DFT results

Within DFT-HSE06, the S–H complex (S_As–H_i) in zinc-blende gallium(III) arsenide (charge-state-specific ground-state geometry) is found to have a lowest principal value of the elastic dipole (positive if it expands the crystal) (charge 0) of 0.2 eV, a middle principal value of the elastic dipole (positive if it expands the crystal) (charge 0) of 0.2 eV and a highest principal value of the elastic dipole (positive if it expands the crystal) (charge 0) of 3.8 eV.

Ca on Al's site next to Zr on Al's site in alpha-Al2O3 (R-3c) (in its lowest form at each charge) was studied in DFT-HSE06 (remark: not checked against measurements), where its lowest principal value of the elastic dipole (positive if it expands the crystal) (charge 0) equals 28.0 eV, its middle principal value of the elastic dipole (positive if it expands the crystal) (charge 0) equals 41.1 eV and its highest principal value of the elastic dipole (positive if it expands the crystal) (charge 0) equals 41.1 eV.

C on N's site next to C on N's site in beta-Si3N4 (P63/m) (in its lowest form at each charge) was studied in DFT-HSE06 (remark: the pair may not be bound; not checked against measurements), where its lowest principal value of the elastic dipole (positive if it expands the crystal) (charge -2, Fermi level at the valence band top) equals 1.7 eV, its middle principal value of the elastic dipole (positive if it expands the crystal) (charge -2, Fermi level at the valence band top) equals 17.4 eV and its highest principal value of the elastic dipole (positive if it expands the crystal) (charge -2, Fermi level at the valence band top) equals 18.2 eV.

The F–Hf complex (F_O–Hf_Si) in alpha-quartz silicon dioxide (charge-state-specific ground-state geometry) was studied in DD-r2SCAN (remark: not checked against measurements), where its lowest principal value of the elastic dipole (positive if it expands the crystal) (charge +1, Fermi level at the valence band top) equals -3.5 eV, its middle principal value of the elastic dipole (positive if it expands the crystal) (charge +1, Fermi level at the valence band top) equals 1.5 eV and its highest principal value of the elastic dipole (positive if it expands the crystal) (charge +1, Fermi level at the valence band top) equals 7.2 eV.

Mg on Zr's site next to N on O's site in monoclinic ZrO2 (P21/c) (in its lowest form at each charge) was studied in DD-r2SCAN (remark: the supercell may bias an open shell's anisotropy; not checked against measurements), where its lowest principal value of the elastic dipole (positive if it expands the crystal) (charge +2, Fermi level at the valence band top) equals 1.4 eV, its middle principal value of the elastic dipole (positive if it expands the crystal) (charge +2, Fermi level at the valence band top) equals 7.2 eV and its highest principal value of the elastic dipole (positive if it expands the crystal) (charge +2, Fermi level at the valence band top) equals 9.5 eV.

Within DFT-HSE06, a fluorine divacancy (V_F–V_F) in alpha-calcium difluoride (charge-state-specific ground-state geometry) (remark: the supercell may bias an open shell's anisotropy; not checked against measurements) is found to have a lowest principal value of the elastic dipole (positive if it expands the crystal) (charge +1, Fermi level at the valence band top) of 0.7 eV, a middle principal value of the elastic dipole (positive if it expands the crystal) (charge +1, Fermi level at the valence band top) of 0.8 eV and a highest principal value of the elastic dipole (positive if it expands the crystal) (charge +1, Fermi level at the valence band top) of 1.1 eV.

The Mn–Zn complex (Mn_Ga–Zn_Ga) in wurtzite gallium(III) nitride (P6_3mc) (charge-state-specific ground-state geometry) was studied in DD-r2SCAN (remark: not checked against measurements), where its lowest principal value of the elastic dipole (positive if it expands the crystal) (charge -1, Fermi level at the valence band top) equals 1.3 eV, its middle principal value of the elastic dipole (positive if it expands the crystal) (charge -1, Fermi level at the valence band top) equals 6.0 eV and its highest principal value of the elastic dipole (positive if it expands the crystal) (charge -1, Fermi level at the valence band top) equals 6.4 eV.

N on O's site next to Ta on Hf's site in monoclinic HfO2 (P21/c) (in its lowest form at each charge) was studied in DFT-HSE06 (remark: the supercell may bias an open shell's anisotropy; not checked against measurements), where its lowest principal value of the elastic dipole (positive if it expands the crystal) (charge -1, Fermi level at the valence band top) equals -3.0 eV, its middle principal value of the elastic dipole (positive if it expands the crystal) (charge -1, Fermi level at the valence band top) equals -2.1 eV and its highest principal value of the elastic dipole (positive if it expands the crystal) (charge -1, Fermi level at the valence band top) equals 3.6 eV.

The Y–H complex (Y_Hf–H_i) in ordered Hf0.5Zr0.5O2 (Pc) (ordered alloy, ground-state structure in each charge state) was studied in DD-r2SCAN (remark: not checked against measurements), where its lowest principal value of the elastic dipole (positive if it expands the crystal) (charge 0) equals 8.5 eV, its middle principal value of the elastic dipole (positive if it expands the crystal) (charge 0) equals 11.8 eV and its highest principal value of the elastic dipole (positive if it expands the crystal) (charge 0) equals 13.9 eV.

Within DFT-HSE06, a Bi atom occupying an Y lattice site (Bi_Y) in cubic yttrium(III) oxide (Ia-3) (charge-state-specific ground-state geometry) (remark: not checked against measurements) is found to have a lowest principal value of the elastic dipole (positive if it expands the crystal) (charge 0) of 4.5 eV, a middle principal value of the elastic dipole (positive if it expands the crystal) (charge 0) of 4.5 eV and a highest principal value of the elastic dipole (positive if it expands the crystal) (charge 0) of 5.1 eV.

Within DFT-r2SCAN, the Hf–Y complex (Hf_Al–Y_Al) in wurtzite aluminium nitride (charge-state-specific ground-state geometry) (remark: not checked against measurements) is found to have a lowest principal value of the elastic dipole (positive if it expands the crystal) (charge -1, Fermi level at the valence band top) of 15.5 eV, a middle principal value of the elastic dipole (positive if it expands the crystal) (charge -1, Fermi level at the valence band top) of 38.3 eV and a highest principal value of the elastic dipole (positive if it expands the crystal) (charge -1, Fermi level at the valence band top) of 38.6 eV.

The Mg–N complex (Mg_In–N_O) in bixbyite indium sesquioxide (charge-state-specific ground-state geometry) was studied in DD-r2SCAN (remark: the pair may not be bound; the supercell may bias an open shell's anisotropy; not checked against measurements), where its lowest principal value of the elastic dipole (positive if it expands the crystal) (charge -1, Fermi level at the valence band top) equals -1.3 eV, its middle principal value of the elastic dipole (positive if it expands the crystal) (charge -1, Fermi level at the valence band top) equals -1.1 eV and its highest principal value of the elastic dipole (positive if it expands the crystal) (charge -1, Fermi level at the valence band top) equals 0.3 eV.

The Cl–Mg complex (Cl_C–Mg_Si) in 4H-carborundum (charge-state-specific ground-state geometry) was studied in DD-r2SCAN (remark: not checked against measurements), where its lowest principal value of the elastic dipole (positive if it expands the crystal) (charge -1, Fermi level at the valence band top) equals 19.5 eV, its middle principal value of the elastic dipole (positive if it expands the crystal) (charge -1, Fermi level at the valence band top) equals 28.0 eV and its highest principal value of the elastic dipole (positive if it expands the crystal) (charge -1, Fermi level at the valence band top) equals 30.9 eV.

Within DFT-r2SCAN, interstitial Mn in cubic BAs (F-43m) (in the lowest form on its migration path) (remark: not checked against measurements) is found to have a lowest principal value of the elastic dipole (positive if it expands the crystal) (charge 0) of 7.9 eV, a middle principal value of the elastic dipole (positive if it expands the crystal) (charge 0) of 7.9 eV and a highest principal value of the elastic dipole (positive if it expands the crystal) (charge 0) of 12.4 eV.

Within DFT-HSE06, the Ag–Sn complex (Ag_Zn–Sn_Zn) in zincite (zinc(II) oxide) (charge-state-specific ground-state geometry) (remark: not checked against measurements) is found to have a lowest principal value of the elastic dipole (positive if it expands the crystal) (charge +2, Fermi level at the valence band top) of 14.0 eV, a middle principal value of the elastic dipole (positive if it expands the crystal) (charge +2, Fermi level at the valence band top) of 17.3 eV and a highest principal value of the elastic dipole (positive if it expands the crystal) (charge +2, Fermi level at the valence band top) of 22.8 eV.

The Zr–vacancy complex (Zr_Ga–V_Ga) in β-gallia (charge-state-specific ground-state geometry) was studied in DFT-r2SCAN (remark: the supercell may bias an open shell's anisotropy; not checked against measurements), where its lowest principal value of the elastic dipole (positive if it expands the crystal) (charge 0) equals 1.2 eV, its middle principal value of the elastic dipole (positive if it expands the crystal) (charge 0) equals 2.9 eV and its highest principal value of the elastic dipole (positive if it expands the crystal) (charge 0) equals 11.0 eV.

The Sr–H complex (Sr_La–H_i) in A-type lanthanum(III) oxide (charge-state-specific ground-state geometry) was studied in DFT-r2SCAN (remark: not checked against measurements), where its lowest principal value of the elastic dipole (positive if it expands the crystal) (charge 0) equals 1.3 eV, its middle principal value of the elastic dipole (positive if it expands the crystal) (charge 0) equals 4.8 eV and its highest principal value of the elastic dipole (positive if it expands the crystal) (charge 0) equals 8.9 eV.

The Cu–vacancy complex (Cu_Zn–V_Zn) in zinc-blende ZnS (in the lowest-energy configuration along its migration path) was studied in DFT-PBEsol (remark: the pair may not be bound; not checked against measurements), where its lowest principal value of the elastic dipole (positive if it expands the crystal) (charge -3, Fermi level at the valence band top) equals -7.0 eV, its middle principal value of the elastic dipole (positive if it expands the crystal) (charge -3, Fermi level at the valence band top) equals -6.7 eV and its highest principal value of the elastic dipole (positive if it expands the crystal) (charge -3, Fermi level at the valence band top) equals -6.6 eV.

The F–F complex (F_O–F_O) in sinoite (disilicon dinitride oxide) (charge-state-specific ground-state geometry) was studied in DFT-HSE06 (remark: not checked against measurements), where its lowest principal value of the elastic dipole (positive if it expands the crystal) (charge 0) equals -14.8 eV, its middle principal value of the elastic dipole (positive if it expands the crystal) (charge 0) equals -1.5 eV and its highest principal value of the elastic dipole (positive if it expands the crystal) (charge 0) equals 1.0 eV.

Fe in an interstitial position (Fe_i) in rutile stannic oxide (in the lowest-energy configuration along its migration path) was studied in DFT-HSE06 (remark: the supercell may bias an open shell's anisotropy; not checked against measurements), where its lowest principal value of the elastic dipole (positive if it expands the crystal) (charge +3, Fermi level at the valence band top) equals 7.6 eV, its middle principal value of the elastic dipole (positive if it expands the crystal) (charge +3, Fermi level at the valence band top) equals 11.2 eV and its highest principal value of the elastic dipole (positive if it expands the crystal) (charge +3, Fermi level at the valence band top) equals 19.6 eV.

C on P's site next to Si on In's site in zinc-blende InP (F-43m) (in its lowest form at each charge) was studied in DFT-HSE06, where its lowest principal value of the elastic dipole (positive if it expands the crystal) (charge 0) equals -20.5 eV, its middle principal value of the elastic dipole (positive if it expands the crystal) (charge 0) equals -17.5 eV and its highest principal value of the elastic dipole (positive if it expands the crystal) (charge 0) equals -17.5 eV.

Within DFT-HSE06, the In–vacancy complex (In_Zn–V_Se) in cubic zinc(II) selenide (charge-state-specific ground-state geometry) (remark: the pair may not be bound; not checked against measurements) is found to have a lowest principal value of the elastic dipole (positive if it expands the crystal) (charge +3, Fermi level at the valence band top) of 15.8 eV, a middle principal value of the elastic dipole (positive if it expands the crystal) (charge +3, Fermi level at the valence band top) of 16.1 eV and a highest principal value of the elastic dipole (positive if it expands the crystal) (charge +3, Fermi level at the valence band top) of 16.1 eV.

Within DFT-r2SCAN, Au on Si's site next to interstitial Mn in diamond cubic Si (Fd-3m) (in its lowest form at each charge) is found to have a lowest principal value of the elastic dipole (positive if it expands the crystal) (charge +1, Fermi level at the valence band top) of 2.7 eV, a middle principal value of the elastic dipole (positive if it expands the crystal) (charge +1, Fermi level at the valence band top) of 2.7 eV and a highest principal value of the elastic dipole (positive if it expands the crystal) (charge +1, Fermi level at the valence band top) of 12.3 eV.

Within DD-r2SCAN, the Be–S complex (Be_B–S_N) in zinc-blende boron nitride (charge-state-specific ground-state geometry) (remark: not checked against measurements) is found to have a lowest principal value of the elastic dipole (positive if it expands the crystal) (charge 0) of 25.5 eV, a middle principal value of the elastic dipole (positive if it expands the crystal) (charge 0) of 30.3 eV and a highest principal value of the elastic dipole (positive if it expands the crystal) (charge 0) of 30.3 eV.

Within DFT-PBEsol, In in an interstitial position (In_i) in zirconium orthosilicate (I4_1/amd) (in the lowest-energy configuration along its migration path) (remark: a rival form or path lies close; not checked against measurements) is found to have a lowest principal value of the elastic dipole (positive if it expands the crystal) (charge +3, Fermi level at the valence band top) of 18.3 eV, a middle principal value of the elastic dipole (positive if it expands the crystal) (charge +3, Fermi level at the valence band top) of 22.3 eV and a highest principal value of the elastic dipole (positive if it expands the crystal) (charge +3, Fermi level at the valence band top) of 33.9 eV.